Relaxed structures from a DFT study of Sc on Ta's site at the 1/2⟨111⟩ screw dislocation in Ta (Im-3m)

They can include metastable forms and reference structures, such as a clean host or a free molecule. Learned potentials proposed many of the starting structures, and made any amorphous part.

The defect in the dipole's cell (ScTa404), relaxed in PBEsol with the first 222 atoms held:
405
Lattice="20.1175 -20.9409 1.3583 20.1175 20.9409 -1.3583 0 0 8.5265" pbc="T T T"
Ta 20.804 17.443 -1.094
Ta 27.516 10.471 -0.531
Ta 23.479 8.151 -0.363
Ta 23.48 12.792 -0.355
Ta 19.458 5.823 -0.274
Ta 19.456 10.471 -0.34
Ta 19.476 1.164 -0.065
Ta 19.476 19.778 -0.01
Ta 15.485 -1.178 0.117
Ta 10.098 3.543 0.249
Ta 4.705 -1.177 0.336
Ta 30.211 5.833 0.265
Ta 11.452 -3.509 0.509
Ta 26.17 8.152 0.489
Ta 26.17 12.791 0.496
Ta 11.443 -8.153 0.598
Ta 18.118 8.146 0.607
Ta 22.138 10.472 0.596
Ta 8.746 1.156 0.714
Ta 4.737 3.485 0.741
Ta 22.137 5.828 0.661
Ta 22.138 15.115 0.682
Ta 18.129 3.491 0.756
Ta 7.401 -5.836 0.891
Ta 14.124 1.143 0.868
Ta 18.154 -1.172 1.024
Ta 32.905 5.837 1.008
Ta 18.167 -15.114 1.217
Ta 3.366 -3.504 1.169
Ta 7.351 -1.213 1.179
Ta 18.167 -10.471 1.303
Ta 14.141 -3.52 1.258
Ta 28.863 8.154 1.301
Ta 14.135 -12.79 1.402
Ta 14.135 -8.151 1.41
Ta 3.385 1.16 1.489
Ta 12.771 3.489 1.484
Ta 24.823 5.833 1.543
Ta 24.824 10.471 1.48
Ta 10.094 -10.47 1.628
Ta 10.095 -5.832 1.634
Ta 10.096 -1.192 1.639
Ta 16.785 5.818 1.579
Ta 20.797 8.15 1.568
Ta 20.796 12.794 1.581
Ta 24.825 15.109 1.56
Ta 20.803 3.499 1.711
Ta 20.804 17.443 1.748
Ta 16.803 1.158 1.829
Ta 20.829 -19.777 1.908
Ta 7.421 3.49 1.853
Ta 6.049 -3.521 2.023
Ta 16.822 -17.436 2.087
Ta 20.845 -15.119 2.147
Ta 16.823 -3.507 2.117
Ta 12.84 -1.213 2.105
Ta 31.56 8.154 2.078
Ta 16.825 -12.791 2.253
Ta 16.826 -8.151 2.261
Ta 2.035 -1.172 2.281
Ta 27.516 10.471 2.311
Ta 12.789 -10.47 2.43
Ta 12.789 -5.837 2.379
Ta 6.066 1.143 2.444
Ta 27.517 5.838 2.362
Ta 38.271 1.172 2.46
Ta 23.479 8.151 2.48
Ta 19.456 10.471 2.502
Ta 23.48 12.792 2.488
Ta 11.444 1.152 2.59
Ta 15.453 3.483 2.594
Ta 19.458 5.823 2.568
Ta 8.746 -8.153 2.663
Ta 8.739 -3.509 2.764
Ta 19.476 1.164 2.777
Ta 19.476 19.778 2.833
Ta 19.501 -17.442 2.993
Ta 15.485 -1.178 2.959
Ta 10.098 3.543 3.091
Ta 30.211 5.833 3.107
Ta 15.48 -15.108 3.181
Ta 19.509 -12.793 3.16
Ta 15.482 -5.833 3.197
Ta 4.705 -1.177 3.178
Ta 15.481 -10.47 3.261
Ta 26.17 8.152 3.331
Ta 26.17 12.791 3.339
Ta 11.443 -8.153 3.44
Ta 11.452 -3.509 3.352
Ta 18.118 8.146 3.449
Ta 22.138 10.472 3.438
Ta 22.137 5.828 3.503
Ta 22.138 15.115 3.524
Ta 8.746 1.156 3.556
Ta 4.737 3.485 3.583
Ta 18.129 3.491 3.598
Ta 7.401 -5.836 3.733
Ta 14.124 1.143 3.71
Ta 32.905 5.837 3.85
Ta 22.175 -17.45 3.944
Ta 18.154 -1.172 3.866
Ta 3.366 -3.504 4.011
Ta 7.351 -1.213 4.021
Ta 18.167 -15.114 4.059
Ta 18.167 -10.471 4.145
Ta 14.141 -3.52 4.1
Ta 28.863 8.154 4.143
Ta 14.135 -12.79 4.245
Ta 14.135 -8.151 4.252
Ta 3.385 1.16 4.331
Ta 12.771 3.489 4.326
Ta 24.824 10.471 4.322
Ta 16.785 5.818 4.422
Ta 24.823 5.833 4.386
Ta 20.797 8.15 4.41
Ta 20.796 12.794 4.423
Ta 24.825 15.109 4.402
Ta 10.094 -10.47 4.47
Ta 10.095 -5.832 4.476
Ta 10.096 -1.192 4.481
Ta 20.803 3.499 4.553
Ta 20.804 17.443 4.59
Ta 16.803 1.158 4.671
Ta 7.421 3.49 4.695
Ta 20.829 -19.777 4.751
Ta 16.822 -17.436 4.93
Ta 6.049 -3.521 4.865
Ta 12.84 -1.213 4.947
Ta 31.56 8.154 4.92
Ta 20.845 -15.119 4.989
Ta 16.823 -3.507 4.959
Ta 16.824 -12.791 5.095
Ta 16.826 -8.151 5.103
Ta 2.035 -1.172 5.123
Ta 12.789 -5.837 5.221
Ta 27.517 5.837 5.204
Ta 27.516 10.471 5.153
Ta 12.789 -10.47 5.272
Ta 6.066 1.143 5.286
Ta 38.271 1.172 5.302
Ta 23.479 8.151 5.322
Ta 19.456 10.471 5.344
Ta 23.48 12.792 5.33
Ta 11.444 1.152 5.432
Ta 15.453 3.483 5.436
Ta 19.458 5.823 5.41
Ta 8.746 -8.153 5.505
Ta 8.739 -3.509 5.606
Ta 19.476 1.164 5.619
Ta 19.476 19.778 5.675
Ta 19.501 -17.442 5.835
Ta 15.485 -1.178 5.801
Ta 10.098 3.543 5.934
Ta 30.211 5.833 5.949
Ta 15.48 -15.108 6.023
Ta 19.509 -12.793 6.002
Ta 15.482 -5.833 6.039
Ta 4.705 -1.177 6.02
Ta 15.481 -10.47 6.103
Ta 11.452 -3.509 6.194
Ta 26.17 8.152 6.173
Ta 26.17 12.791 6.181
Ta 11.443 -8.153 6.282
Ta 22.137 5.828 6.345
Ta 18.118 8.146 6.291
Ta 22.138 10.472 6.28
Ta 8.746 1.156 6.398
Ta 4.736 3.485 6.425
Ta 18.129 3.491 6.441
Ta 22.138 15.115 6.365
Ta 7.401 -5.836 6.575
Ta 14.124 1.143 6.553
Ta 18.154 -1.172 6.708
Ta 32.905 5.837 6.692
Ta 22.175 -17.45 6.786
Ta 18.167 -15.114 6.901
Ta 3.366 -3.504 6.854
Ta 14.141 -3.52 6.942
Ta 7.351 -1.213 6.863
Ta 18.167 -10.471 6.987
Ta 28.863 8.154 6.985
Ta 14.135 -12.79 7.087
Ta 14.135 -8.151 7.094
Ta 3.385 1.16 7.173
Ta 12.771 3.489 7.168
Ta 24.823 5.833 7.227
Ta 24.824 10.471 7.163
Ta 24.825 15.109 7.244
Ta 10.094 -10.47 7.313
Ta 10.095 -5.832 7.318
Ta 10.096 -1.192 7.323
Ta 16.785 5.818 7.263
Ta 20.797 8.15 7.252
Ta 20.796 12.794 7.264
Ta 20.803 3.499 7.395
Ta 16.803 1.158 7.513
Ta 7.421 3.49 7.536
Ta 20.829 -19.777 7.593
Ta 6.049 -3.521 7.707
Ta 16.822 -17.436 7.772
Ta 20.845 -15.119 7.831
Ta 16.823 -3.507 7.802
Ta 12.839 -1.213 7.789
Ta 31.56 8.154 7.762
Ta 16.824 -12.791 7.938
Ta 16.826 -8.151 7.946
Ta 2.035 -1.172 7.965
Ta 27.517 5.838 8.046
Ta 12.789 -10.47 8.114
Ta 12.789 -5.837 8.063
Ta 6.066 1.143 8.128
Ta 38.271 1.173 8.144
Ta 8.746 -8.153 8.347
Ta 11.444 1.152 8.274
Ta 15.453 3.483 8.277
Ta 8.739 -3.509 8.448
Ta 19.501 -17.442 8.678
Ta 19.508 -12.793 8.845
Ta 15.48 -15.108 8.865
Ta 15.481 -10.47 8.946
Ta 15.482 -5.833 8.882
Ta 22.175 -17.45 9.629
Ta 11.433 10.466 -0.602
Ta 15.446 8.142 -0.407
Ta 15.447 12.795 -0.389
Ta 23.481 3.509 -0.218
Ta 19.461 15.12 -0.247
Ta 34.257 3.522 -0.124
Ta 6.074 5.813 -0.017
Ta 30.211 1.199 0.265
Ta 10.096 8.14 0.264
Ta 27.519 -3.433 0.404
Ta 36.923 -1.158 0.412
Ta 14.115 5.815 0.529
Ta 14.11 10.467 0.478
Ta 27.508 -8.207 0.553
Ta 26.164 3.524 0.639
Ta 18.12 12.797 0.621
Ta 32.956 1.213 0.723
Ta 31.607 -5.824 0.832
Ta 18.132 17.452 0.799
Ta 22.15 1.174 0.874
Ta 26.175 -1.127 1.028
Ta 22.176 -3.49 1.136
Ta 8.749 5.823 1.105
Ta 18.169 -5.827 1.237
Ta 35.572 -3.481 1.163
Ta 31.564 -1.153 1.197
Ta 22.186 -12.797 1.278
Ta 22.185 -8.146 1.287
Ta 26.193 -10.485 1.431
Ta 26.202 -5.812 1.353
Ta 28.855 3.514 1.39
Ta 12.773 8.144 1.365
Ta 12.776 12.794 1.385
Ta 16.781 10.471 1.516
Ta 30.213 -8.153 1.635
Ta 30.21 -3.541 1.646
Ta 35.603 1.178 1.563
Ta 16.788 15.125 1.611
Ta 24.821 1.18 1.78
Ta 34.244 -5.815 1.932
Ta 20.829 -1.164 1.963
Ta 31.568 3.51 1.977
Ta 24.853 -3.484 2.133
Ta 28.862 -1.145 2.141
Ta 20.848 -10.471 2.238
Ta 20.848 -5.821 2.168
Ta 11.442 5.823 2.249
Ta 11.435 10.466 2.241
Ta 24.861 -12.8 2.293
Ta 24.862 -8.142 2.298
Ta 34.242 -1.143 2.303
Ta 15.445 8.143 2.435
Ta 28.876 -10.475 2.499
Ta 28.874 -5.828 2.538
Ta 15.443 12.8 2.455
Ta 27.469 1.216 2.638
Ta 23.481 3.509 2.623
Ta 19.461 15.12 2.595
Ta 34.257 3.521 2.718
Ta 6.075 5.814 2.825
Ta 32.886 -3.49 2.898
Ta 23.501 -1.159 2.909
Ta 19.502 -3.499 3.028
Ta 23.519 -15.126 3.134
Ta 30.211 1.192 3.105
Ta 10.094 8.145 3.104
Ta 23.524 -10.47 3.228
Ta 19.508 -8.149 3.171
Ta 23.517 -5.817 3.151
Ta 27.534 -3.486 3.238
Ta 36.922 -1.159 3.254
Ta 14.109 10.472 3.318
Ta 27.537 -12.797 3.364
Ta 27.535 -8.148 3.377
Ta 14.116 5.813 3.371
Ta 26.165 3.522 3.481
Ta 18.119 12.797 3.464
Ta 32.957 1.214 3.565
Ta 18.131 17.451 3.641
Ta 31.564 -5.826 3.66
Ta 22.151 1.173 3.716
Ta 26.18 -1.136 3.868
Ta 8.75 5.824 3.945
Ta 22.179 -3.49 3.979
Ta 35.567 -3.485 4.007
Ta 31.563 -1.149 4.039
Ta 22.186 -12.796 4.121
Ta 22.189 -8.145 4.128
Ta 18.167 -5.827 4.079
Ta 26.184 -5.813 4.187
Ta 28.854 3.512 4.231
Ta 12.773 8.143 4.207
Ta 12.773 12.798 4.231
Ta 26.198 -10.475 4.268
Ta 35.602 1.178 4.406
Ta 16.781 10.47 4.356
Ta 30.212 -8.148 4.482
Ta 30.207 -3.541 4.49
Ta 16.785 15.126 4.454
Ta 24.821 1.18 4.621
Ta 34.233 -5.813 4.77
Ta 20.828 -1.163 4.803
Ta 31.568 3.511 4.819
Ta 20.846 -5.821 5.011
Ta 24.851 -3.48 4.979
Ta 28.86 -1.146 4.982
Ta 24.862 -12.799 5.134
Ta 20.848 -10.471 5.079
Ta 24.86 -8.143 5.145
Ta 34.243 -1.143 5.143
Ta 11.443 5.823 5.09
Ta 11.439 10.457 5.078
Ta 28.876 -10.474 5.345
Ta 28.855 -5.825 5.296
Ta 15.445 8.141 5.277
Ta 15.446 12.798 5.296
Ta 19.46 15.121 5.437
Ta 27.467 1.216 5.48
Ta 23.481 3.508 5.466
Ta 34.258 3.523 5.56
Ta 32.884 -3.488 5.742
Ta 23.5 -1.154 5.749
Ta 6.074 5.813 5.667
Ta 19.501 -3.498 5.87
Ta 30.209 1.201 5.947
Ta 10.094 8.139 5.949
Ta 23.519 -15.124 5.977
Ta 19.507 -8.149 6.013
Ta 23.508 -5.816 5.988
Ta 23.522 -10.473 6.068
Ta 27.529 -3.476 6.084
Ta 36.922 -1.158 6.096
Ta 27.534 -12.802 6.204
Ta 27.534 -8.149 6.222
Ta 14.116 5.813 6.213
Ta 14.111 10.469 6.163
Ta 26.164 3.524 6.323
Ta 18.12 12.797 6.306
Ta 32.958 1.217 6.407
Ta 31.546 -5.823 6.497
Ta 18.132 17.451 6.483
Ta 22.15 1.174 6.558
Ta 26.179 -1.136 6.711
Ta 22.175 -3.486 6.822
Ta 35.57 -3.483 6.849
Ta 8.749 5.821 6.788
Ta 18.168 -5.827 6.921
Ta 31.57 -1.137 6.883
Ta 22.186 -12.797 6.963
Ta 22.185 -8.148 6.973
Ta 26.147 -5.811 7.017
Ta 26.199 -10.474 7.111
Ta 28.854 3.516 7.073
Ta 12.774 8.141 7.051
Ta 12.777 12.792 7.07
Ta 35.603 1.18 7.248
Ta 16.783 10.47 7.199
Ta 30.238 -8.208 7.306
Ta 30.219 -3.492 7.316
Ta 16.788 15.125 7.294
Ta 24.818 1.183 7.462
Ta 34.229 -5.814 7.61
Ta 20.827 -1.163 7.646
Ta 31.568 3.512 7.661
Ta 24.851 -3.477 7.818
Ta 28.856 -1.126 7.82
Ta 20.846 -10.472 7.922
Ta 20.846 -5.821 7.855
Ta 11.443 5.822 7.933
Ta 24.86 -12.802 7.974
Ta 24.858 -8.147 7.985
Ta 34.246 -1.143 7.988
Ta 28.876 -10.486 8.186
Sc 28.868 -5.84 8.18
Ta 27.465 1.224 8.322
Ta 32.888 -3.485 8.583
Ta 23.499 -1.157 8.591
Ta 19.501 -3.498 8.712
Ta 23.518 -15.125 8.819
Ta 23.525 -5.816 8.835
Ta 23.52 -10.472 8.909
Ta 19.508 -8.149 8.855
Ta 27.536 -12.804 9.046

The defect in the dipole's cell (ScTa404), relaxed in PBEsol with the first 222 atoms held:
405
Lattice="20.1175 -20.9409 1.3583 20.1175 20.9409 -1.3583 0 0 8.5265" pbc="T T T"
Ta 20.804 17.443 -1.094
Ta 27.516 10.471 -0.531
Ta 15.443 8.143 -0.408
Ta 23.479 8.151 -0.363
Ta 15.443 12.799 -0.393
Ta 23.48 12.792 -0.355
Ta 19.458 5.823 -0.274
Ta 19.456 10.471 -0.34
Ta 23.482 3.508 -0.218
Ta 19.46 15.12 -0.248
Ta 19.476 1.164 -0.065
Ta 19.476 19.778 -0.01
Ta 10.098 3.543 0.249
Ta 4.705 -1.177 0.336
Ta 30.21 1.193 0.26
Ta 30.211 5.833 0.265
Ta 36.921 -1.159 0.41
Ta 11.452 -3.509 0.509
Ta 14.115 5.815 0.529
Ta 26.17 8.152 0.489
Ta 14.104 10.471 0.475
Ta 26.17 12.791 0.496
Ta 26.166 3.521 0.641
Ta 18.118 8.146 0.607
Ta 22.138 10.472 0.596
Ta 18.118 12.797 0.62
Ta 8.746 1.156 0.714
Ta 32.955 1.214 0.72
Ta 22.137 5.828 0.661
Ta 22.138 15.115 0.682
Ta 31.557 -5.825 0.795
Ta 18.129 3.491 0.756
Ta 18.13 17.451 0.797
Ta 7.401 -5.836 0.891
Ta 14.124 1.143 0.868
Ta 22.152 1.173 0.875
Ta 3.366 -3.504 1.169
Ta 35.57 -3.484 1.158
Ta 7.351 -1.213 1.179
Ta 31.56 -1.156 1.185
Ta 28.863 8.154 1.301
Ta 28.854 3.51 1.389
Ta 12.771 8.145 1.365
Ta 12.771 12.797 1.38
Ta 12.771 3.489 1.484
Ta 24.823 5.833 1.543
Ta 16.779 10.472 1.513
Ta 24.824 10.471 1.48
Ta 10.095 -5.832 1.634
Ta 30.208 -3.543 1.65
Ta 10.096 -1.192 1.639
Ta 16.785 5.818 1.579
Ta 20.797 8.15 1.568
Ta 20.796 12.794 1.581
Ta 16.786 15.125 1.607
Ta 24.825 15.109 1.56
Ta 20.803 3.499 1.711
Ta 20.804 17.443 1.748
Ta 16.803 1.158 1.829
Ta 24.821 1.179 1.782
Ta 34.231 -5.815 1.916
Ta 6.049 -3.521 2.023
Ta 31.567 3.509 1.977
Ta 12.84 -1.213 2.105
Ta 28.862 -1.151 2.151
Ta 11.442 5.825 2.249
Ta 2.035 -1.172 2.281
Ta 34.24 -1.143 2.297
Ta 27.516 10.471 2.311
Ta 27.517 5.838 2.362
Ta 15.443 8.143 2.435
Ta 15.443 12.799 2.449
Ta 23.479 8.151 2.48
Ta 19.456 10.471 2.502
Ta 23.48 12.792 2.488
Ta 11.444 1.152 2.59
Ta 27.466 1.213 2.636
Ta 15.453 3.483 2.594
Ta 23.482 3.508 2.624
Ta 19.458 5.823 2.568
Ta 19.46 15.12 2.594
Ta 8.746 -8.153 2.663
Ta 8.739 -3.509 2.764
Ta 19.476 1.164 2.777
Ta 19.476 19.778 2.833
Ta 32.885 -3.49 2.888
Ta 30.21 1.193 3.102
Ta 10.098 3.543 3.091
Ta 30.211 5.833 3.107
Ta 4.705 -1.177 3.178
Ta 36.921 -1.159 3.252
Ta 26.17 8.152 3.331
Ta 14.104 10.471 3.317
Ta 26.17 12.791 3.339
Ta 11.452 -3.509 3.352
Ta 14.115 5.815 3.371
Ta 18.118 8.146 3.449
Ta 22.138 10.472 3.438
Ta 26.166 3.521 3.483
Ta 22.137 5.828 3.503
Ta 18.118 12.796 3.462
Ta 22.138 15.115 3.524
Ta 31.557 -5.825 3.637
Ta 8.746 1.156 3.556
Ta 32.955 1.214 3.562
Ta 18.129 3.491 3.598
Ta 18.13 17.451 3.639
Ta 7.401 -5.836 3.733
Ta 14.124 1.143 3.71
Ta 22.152 1.173 3.717
Ta 3.366 -3.504 4.011
Ta 35.569 -3.484 4
Ta 7.351 -1.213 4.021
Ta 31.56 -1.156 4.027
Ta 28.863 8.154 4.143
Ta 28.854 3.51 4.232
Ta 12.771 8.145 4.207
Ta 12.771 12.797 4.222
Ta 12.771 3.489 4.326
Ta 24.824 10.471 4.322
Ta 16.785 5.818 4.422
Ta 24.823 5.833 4.386
Ta 20.797 8.15 4.41
Ta 16.779 10.472 4.355
Ta 20.796 12.794 4.423
Ta 16.786 15.125 4.449
Ta 24.825 15.109 4.402
Ta 10.095 -5.832 4.476
Ta 30.208 -3.543 4.492
Ta 10.096 -1.192 4.481
Ta 24.821 1.179 4.624
Ta 20.803 3.499 4.553
Ta 20.804 17.443 4.59
Ta 16.803 1.158 4.671
Ta 34.231 -5.815 4.759
Ta 31.567 3.509 4.819
Ta 6.049 -3.521 4.865
Ta 12.84 -1.213 4.947
Ta 28.862 -1.152 4.993
Ta 2.035 -1.172 5.123
Ta 34.24 -1.143 5.139
Ta 11.441 5.825 5.091
Ta 27.517 5.837 5.204
Ta 27.516 10.471 5.153
Ta 15.443 8.143 5.277
Ta 23.479 8.151 5.322
Ta 19.456 10.471 5.344
Ta 15.443 12.799 5.292
Ta 23.48 12.792 5.33
Ta 11.444 1.152 5.432
Ta 15.453 3.483 5.436
Ta 19.458 5.823 5.41
Ta 19.46 15.12 5.436
Ta 8.746 -8.153 5.505
Ta 27.466 1.213 5.478
Ta 23.482 3.508 5.466
Ta 8.739 -3.509 5.606
Ta 19.476 1.164 5.619
Ta 32.885 -3.489 5.73
Ta 19.476 19.778 5.675
Ta 30.21 1.193 5.944
Ta 10.098 3.543 5.934
Ta 30.211 5.833 5.949
Ta 4.705 -1.177 6.02
Ta 36.921 -1.159 6.094
Ta 11.452 -3.509 6.194
Ta 14.115 5.815 6.213
Ta 26.17 8.152 6.173
Ta 14.104 10.471 6.159
Ta 26.17 12.791 6.181
Ta 26.166 3.521 6.325
Ta 22.137 5.828 6.345
Ta 18.118 8.146 6.291
Ta 22.138 10.472 6.28
Ta 18.118 12.796 6.304
Ta 8.746 1.156 6.398
Ta 32.955 1.214 6.405
Ta 18.129 3.491 6.441
Ta 22.138 15.115 6.365
Ta 31.557 -5.825 6.479
Ta 18.13 17.451 6.481
Ta 7.401 -5.836 6.575
Ta 14.124 1.143 6.553
Ta 22.152 1.173 6.559
Ta 35.569 -3.484 6.842
Ta 3.366 -3.504 6.854
Ta 7.351 -1.213 6.863
Ta 31.56 -1.156 6.869
Ta 12.771 8.145 7.049
Ta 28.863 8.154 6.985
Ta 28.854 3.51 7.073
Ta 12.771 12.797 7.063
Ta 12.771 3.489 7.168
Ta 24.823 5.833 7.227
Ta 16.779 10.472 7.197
Ta 24.824 10.471 7.163
Ta 24.825 15.109 7.244
Ta 10.095 -5.832 7.318
Ta 30.208 -3.543 7.334
Ta 10.096 -1.192 7.323
Ta 16.785 5.818 7.263
Ta 20.797 8.15 7.252
Ta 20.796 12.794 7.264
Ta 16.786 15.125 7.291
Ta 20.803 3.499 7.395
Ta 16.803 1.158 7.513
Ta 24.821 1.179 7.466
Ta 34.231 -5.815 7.6
Ta 6.049 -3.521 7.707
Ta 31.567 3.509 7.661
Ta 12.839 -1.213 7.789
Ta 28.862 -1.152 7.835
Ta 11.442 5.825 7.933
Ta 2.035 -1.172 7.965
Ta 34.24 -1.143 7.981
Ta 27.517 5.838 8.046
Ta 8.746 -8.153 8.347
Ta 11.444 1.152 8.274
Ta 27.466 1.213 8.32
Ta 15.453 3.483 8.277
Ta 8.739 -3.509 8.448
Ta 32.885 -3.489 8.572
Ta 11.432 10.471 -0.601
Ta 34.256 3.52 -0.124
Ta 6.077 5.816 -0.019
Ta 15.484 -1.177 0.118
Ta 10.096 8.146 0.264
Ta 27.536 -3.487 0.415
Ta 27.534 -8.144 0.536
Ta 11.441 -8.153 0.597
Ta 4.737 3.484 0.74
Ta 18.154 -1.171 1.025
Ta 26.183 -1.141 1.03
Ta 32.903 5.836 1.007
Ta 22.176 -3.49 1.142
Ta 8.751 5.824 1.103
Ta 18.164 -15.12 1.218
Ta 18.166 -5.821 1.24
Ta 22.188 -12.8 1.272
Ta 18.162 -10.471 1.298
Ta 22.189 -8.141 1.286
Ta 14.14 -3.519 1.258
Ta 14.136 -12.792 1.399
Ta 26.207 -10.47 1.428
Ta 14.135 -8.149 1.407
Ta 26.193 -5.815 1.368
Ta 3.386 1.158 1.488
Ta 10.092 -10.47 1.628
Ta 30.213 -8.145 1.637
Ta 35.601 1.177 1.563
Ta 20.83 -19.778 1.908
Ta 7.422 3.488 1.853
Ta 20.829 -1.162 1.964
Ta 16.822 -17.437 2.089
Ta 20.845 -15.123 2.148
Ta 16.823 -3.506 2.119
Ta 24.854 -3.482 2.147
Ta 31.557 8.154 2.077
Ta 20.849 -10.471 2.192
Ta 20.847 -5.818 2.175
Ta 11.431 10.471 2.242
Ta 16.823 -12.793 2.254
Ta 24.865 -12.799 2.294
Ta 16.824 -8.149 2.263
Ta 24.865 -8.142 2.31
Ta 12.788 -10.47 2.428
Ta 12.787 -5.836 2.378
Ta 6.066 1.142 2.443
Ta 28.876 -10.47 2.502
Ta 28.866 -5.824 2.492
Ta 38.27 1.17 2.46
Ta 34.255 3.52 2.719
Ta 6.081 5.814 2.826
Ta 23.503 -1.156 2.911
Ta 19.501 -17.447 2.994
Ta 19.502 -3.494 3.03
Ta 15.485 -1.178 2.96
Ta 23.527 -15.137 3.126
Ta 10.097 8.145 3.106
Ta 15.477 -15.112 3.18
Ta 19.507 -12.796 3.162
Ta 23.524 -10.471 3.235
Ta 19.506 -8.147 3.176
Ta 15.478 -5.83 3.198
Ta 23.528 -5.804 3.154
Ta 15.467 -10.47 3.254
Ta 27.536 -3.487 3.257
Ta 27.54 -12.798 3.363
Ta 11.44 -8.153 3.439
Ta 27.539 -8.143 3.378
Ta 4.738 3.483 3.584
Ta 32.902 5.835 3.85
Ta 22.173 -17.456 3.946
Ta 18.154 -1.17 3.866
Ta 26.182 -1.141 3.872
Ta 8.753 5.824 3.947
Ta 22.175 -3.485 3.987
Ta 18.166 -15.116 4.061
Ta 22.215 -12.85 4.098
Ta 18.108 -10.471 4.125
Ta 22.217 -8.09 4.112
Ta 18.167 -5.825 4.083
Ta 14.14 -3.518 4.101
Ta 14.131 -12.793 4.244
Ta 26.197 -5.813 4.213
Ta 26.203 -10.471 4.27
Ta 14.131 -8.147 4.252
Ta 3.386 1.157 4.33
Ta 35.6 1.176 4.406
Ta 10.092 -10.47 4.47
Ta 30.214 -8.145 4.479
Ta 7.423 3.489 4.695
Ta 20.83 -19.78 4.75
Ta 20.83 -1.16 4.806
Ta 16.821 -17.439 4.929
Ta 31.557 8.153 4.919
Ta 20.845 -15.129 4.988
Ta 20.846 -5.812 5.015
Ta 16.822 -3.504 4.959
Ta 24.855 -3.48 4.991
Ta 16.816 -12.795 5.095
Ta 24.871 -12.804 5.135
Sc 20.853 -10.47 5.081
Ta 16.818 -8.146 5.103
Ta 11.432 10.471 5.084
Ta 24.87 -8.138 5.15
Ta 12.786 -5.835 5.221
Ta 12.786 -10.47 5.272
Ta 28.878 -10.47 5.342
Ta 28.868 -5.823 5.335
Ta 6.066 1.143 5.286
Ta 38.27 1.17 5.302
Ta 34.256 3.519 5.561
Ta 6.08 5.812 5.667
Ta 19.503 -17.448 5.835
Ta 15.484 -1.177 5.802
Ta 23.504 -1.155 5.753
Ta 19.504 -3.493 5.872
Ta 10.096 8.146 5.948
Ta 15.476 -15.109 6.021
Ta 23.521 -15.126 5.974
Ta 19.477 -12.845 6.02
Ta 19.478 -8.098 6.034
Ta 15.477 -5.832 6.039
Ta 23.521 -5.815 6.002
Ta 15.478 -10.47 6.1
Ta 23.589 -10.471 6.097
Ta 27.537 -3.487 6.099
Ta 27.539 -12.801 6.203
Ta 27.539 -8.14 6.218
Ta 11.44 -8.153 6.282
Ta 4.737 3.484 6.424
Ta 18.153 -1.17 6.709
Ta 26.182 -1.141 6.715
Ta 32.903 5.836 6.692
Ta 22.177 -17.455 6.786
Ta 22.178 -3.484 6.827
Ta 8.751 5.824 6.789
Ta 18.161 -15.127 6.908
Ta 18.162 -5.814 6.929
Ta 14.139 -3.518 6.943
Ta 22.187 -12.796 6.958
Ta 18.165 -10.471 6.983
Ta 22.188 -8.144 6.973
Ta 14.131 -12.791 7.086
Ta 26.217 -10.47 7.118
Ta 14.13 -8.149 7.093
Ta 26.196 -5.811 7.054
Ta 3.386 1.158 7.172
Ta 35.6 1.176 7.248
Ta 10.094 -10.47 7.312
Ta 30.213 -8.145 7.321
Ta 7.422 3.489 7.537
Ta 20.83 -19.779 7.594
Ta 20.829 -1.162 7.65
Ta 16.822 -17.437 7.773
Ta 20.847 -15.122 7.829
Ta 16.823 -3.506 7.803
Ta 24.854 -3.482 7.831
Ta 31.558 8.153 7.761
Ta 16.822 -12.792 7.935
Ta 16.823 -8.15 7.943
Ta 20.848 -5.819 7.856
Ta 24.865 -12.8 7.975
Ta 20.851 -10.47 7.97
Ta 24.865 -8.14 7.99
Ta 12.788 -10.47 8.112
Ta 12.787 -5.836 8.064
Ta 6.066 1.142 8.127
Ta 38.271 1.171 8.145
Ta 28.877 -10.471 8.185
Ta 28.866 -5.823 8.178
Ta 23.503 -1.156 8.595
Ta 19.504 -17.444 8.68
Ta 19.505 -3.497 8.716
Ta 23.523 -15.129 8.817
Ta 19.507 -12.795 8.848
Ta 23.524 -5.812 8.845
Ta 15.48 -15.107 8.866
Ta 15.474 -10.471 8.943
Ta 23.531 -10.47 8.922
Ta 19.506 -8.146 8.862
Ta 15.481 -5.834 8.883
Ta 27.534 -12.797 9.048
Ta 22.175 -17.449 9.628
